Calculated properties

Rb5UO6 [C2/m] was studied in DFT-HSE06, where its largest absolute integrated magnetization in any O atomic sphere equals 0.15 μ_B.

Within DFT-HSE06, CsMnI2Cl [P4/mmm] is found to have a largest absolute integrated magnetization in any Mn atomic sphere of 4.44 μ_B.

Within DFT-HSE06, C6H10CoO6 [C2/c] is found to have a largest absolute integrated magnetization in any Co atomic sphere of 2.65 μ_B.

Ba2SrCu2HgO6 [P4/mmm] was studied in DFT-HSE06, where its largest absolute integrated magnetization in any Cu atomic sphere equals 0.65 μ_B.

Within DFT-HSE06, Cs2SbF8 [C2/m] is found to have a largest absolute integrated magnetization in any F atomic sphere of 0.48 μ_B.

Within DFT-HSE06, K3MoF7 [Cm] is found to have a largest absolute integrated magnetization in any Mo atomic sphere of 1.17 μ_B.

Within DFT-HSE06, C6HN2OS4 [Fdd2] is found to have a largest absolute integrated magnetization in any N atomic sphere of 0.13 μ_B.

Tl2W3MoO12 [C2/m] was studied in DFT-HSE06, where its largest absolute integrated magnetization in any Mo atomic sphere equals 1.03 μ_B.